Q: What does DFT (r2SCAN) give for AlCa2MgO8ScSi (010) (No. 11)?
A: The specific surface energy is 1.55 J/m².

Q: What does DFT (r2SCAN) give for Ba7F48Ir8Mg (No. 1) (remark: the magnetic order is undecided)?
A: The largest atom-resolved magnetic moment is 0.57 μ_B.

Task: estimate the DFT (r2SCAN) result for Lu3Nb3O16SnW (No. 3).
Answer: volume per atom 12.2 Å³ per atom

Q: What does r2SCAN+U give for ZnMnTeO6 (P-31c)?
A: The volume per atom is 10.7 Å³ per atom.

Q: What does the study of doping limits (r2SCAN, against HSE06's band edges) give for Al6P4Se8SiZn3 (No. 121)?
A: The n-type doping limit (E_CBM − E_F) is 0.67 eV, the p-type doping limit above the VBM is 0.98 eV and the doping limit (lesser of n-type and p-type) is 0.67 eV.

Task: estimate the r2SCAN+rVV10 result for Br2C12Pr (No. 74).
Answer: elastic shear modulus 62 GPa and elastic modulus 149 GPa

Q: What does the RPA on formation and cohesion (on r2SCAN's orbitals) give for CaInN (P4/nmm)?
A: The E_coh (RPA) is 3.52 eV/atom.

Q: What does DFT (r2SCAN) give for Na2O7Ru2 (No. 46)?
A: The magnetic moment is 0.00 μB per atom.

Q: What does hybrid DFT (HSE06) give for double perovskite Ba2NbO6Sc (No. 225)?
A: The computed minimum direct band gap is 4.28 eV, the computed band gap with SOC is 4.26 eV, the mass density is 6.09 g/cc and the decomposition energy ΔE_d (compound minus competing phases) is -74 meV/atom.

Task: estimate the DFT (r2SCAN) result for BiCo2SnTiV (103) (No. 115) (without spin polarization) (remark: may be polar).
Answer: specific surface energy 1.83 J/m²

Task: estimate the hybrid DFT (HSE06) result for Cs2MnSe2 (Ibam).
Answer: computed minimum direct band gap 2.43 eV

Q: What does r2SCAN+rVV10 give for ordered In0.2Al0.8Sb0.8As0.2 (No. 160)?
A: The magnetic moment is 0.00 μB per atom.

Q: What does hybrid DFT (HSE06) give for CdBeTe2 (Pna21)?
A: The computed minimum direct band gap is 2.68 eV.

Task: estimate the G₀W₀@r2SCAN (with r2SCAN's spin-orbit coupling added) result for LiBiSe2 (Fd-3m).
Answer: computed min. direct gap (G0W0, incl. SOC) 1.81 eV and computed difference between the direct and fundamental band gaps (G0W0+SOC) 0.27 eV

Q: What does r2SCAN+rVV10 give for KN8Sr3 (No. 123)?
A: The area-averaged γ of the equilibrium crystal shape (ECS) is 0.50 J/m², the flatness of the Wulff construction is 1.02, the crystal elongation from the Wulff construction is 1 and the nanoparticle formation energy (size 5 nm) is -0.517 eV/atom.

Q: What does r2SCAN+U+rVV10 give for TlNi2GeO3(AsO4) (P-3)?
A: The formation energy from the elements is -1.46 eV/atom.

Task: estimate the r2SCAN+rVV10 result for CsS3Sc2 (No. 164).
Answer: bulk modulus 65 GPa

Q: What does DFT (r2SCAN) give for B4Ga2Ta3 (No. 71)?
A: The elastic shear modulus is 151 GPa and the elastic modulus is 370 GPa.

Q: What does r2SCAN+rVV10 give for the (210) surface of cubic perovskite SrNbO3 (Pm-3m)?
A: The specific surface energy is 1.61 J/m².

Q: What does DFT (r2SCAN) give for KPdSe (No. 14)?
A: The bulk modulus is 27 GPa.

Task: estimate the DFT (r2SCAN) result for K2O3Sn2 (100) (No. 62).
Answer: ionization potential (IP) 4.12 eV

Task: estimate the r2SCAN+U result for Fe3O8Sr2Y (No. 123).
Answer: ΔG(*OH) 1.41 eV, oxygen evolution overpotential η 1.06 V and ΔG_O* − ΔG_OH* 2.29 eV

Task: estimate the r2SCAN+rVV10 result for the (01-15) surface of Ba4O3 (R-3m).
Answer: specific surface energy 0.44 J/m²

Task: estimate the DFT (r2SCAN) result for CdMg5O6 (No. 12).
Answer: bulk modulus 161 GPa